Computed values

Task: estimate the DFT (r2SCAN) result for an O vacancy (charge +1; the missing O was bonded to 3 In; nearest metals In at 2.1 Å, In at 2.3 Å, In at 2.5 Å, Ga at 3.2 Å and Zn at 3.6 Å) in InGaZnO4 in a low-density amorphous state at 4.75 g/cm³ (remark: not checked against measurements; a learned potential made the glass; it may ionize in a larger cell; this form is never the stable one in HSE06).
Answer: standard deviation of the whole ESR pattern from In, Ga and H hyperfine splittings 196.5 mT, standard deviation of the whole ESR pattern from In, Ga and H hyperfine splittings (without the nucleus that adds most) 120.8 mT and participation ratio of the spin (as a share of a cell of about 170 atoms) 0.221